Calculations on an O atom (neighbours Zn at 1.79 Å (which has 3 O), Ga at 1.87 Å (4 O), In at 2.39 Å (6 O); 3.52 Å from the defect) at an O vacancy (charge +1; the missing O was bonded to 1 In, 1 Ga and 2 Zn; nearest metals Zn at 2.1 Å, Ga at 2.2 Å, In at 2.4 Å, Zn at 2.9 Å and Zn at 2.9 Å) in low-density a-InGaZnO4 model with ρ = 4.75 g·cm⁻³ with HSE06 on r2SCAN geometries (remark: a learned potential made the glass; this form is never the stable one in HSE06) yield a net s spin on the atom (in its PAW sphere) of 0.003 electrons and a net p spin on the atom (in its PAW sphere) of 0.037 electrons.